{"compound": "ordered AgZnAl0.5Ga0.5Te3", "space_group": "#1", "method": "optB88-vdW+U", "calculated band gap [eV]": 0.22}
{"compound": "TlCoCl3", "space_group": "#194", "system": "-2.4% biaxial strain in the (10-10) plane, other dimensions held", "method": "r2SCAN meta-GGA", "net magnetic moment μ [μ_B/atom]": 0.60}